Computed values

Crystal	Symmetry	System	Theory	Remark	Surface energy per unit area [J/m²]
MoV₂Nb₈	C2/m	(100)-oriented surface, 7.5 Å film	DFT (r2SCAN)	-	2.66
In₂Sc₄O	I4/mmm	(001)-oriented surface, 15.1 Å film	WC	doubtful: it includes the strain energy of another functional's geometry	0.78
TaIrZn2	F-43m	(110) surface, 10.9 Å film	DFT-PBEsol	-	2.10
Al₂InB₂As₅	R3m	(112̄0)-oriented surface, 3.8 Å film	DFT-PBEsol	-	0.41